{"formula": "Ta2TiWCo8", "sg": "P-4m2", "case": "at 2 GPa", "xc": "LAK", "net magnetization [Bohr magnetons per atom]": 1.23}
{"formula": "MnFePdNi9", "sg": "P4mm", "xc": "WC", "net magnetization [Bohr magnetons per atom]": 0.98}
{"formula": "Mn3Fe2Co2", "sg": "Fmmm, no. 69", "case": "at a pressure of 3 GPa", "xc": "DFT (r2SCAN)", "net magnetization [Bohr magnetons per atom]": 2.85}
{"formula": "MoO2", "sg": "Pa-3, no. 205", "case": "+1.2% shear, axes [001] and [110]", "xc": "DFT-PBEsol", "net magnetization [Bohr magnetons per atom]": 0.61}
{"formula": "Ba2NiO4", "sg": "Fd-3m", "xc": "optB88-vdW", "net magnetization [Bohr magnetons per atom]": 0.57}
{"formula": "Ti4MnAg3", "sg": "P4/mmm, no. 123", "xc": "r2SCAN+rVV10", "net magnetization [Bohr magnetons per atom]": 0.30}
{"formula": "Co2Ni3Al3", "sg": "Amm2, no. 38", "case": "at a pressure of 7.5 GPa", "xc": "BEEF-vdW", "net magnetization [Bohr magnetons per atom]": 0.14}
{"formula": "Mn3Ir13", "sg": "Amm2, no. 38", "xc": "TM", "remark": "not the ground state", "net magnetization [Bohr magnetons per atom]": 0.49}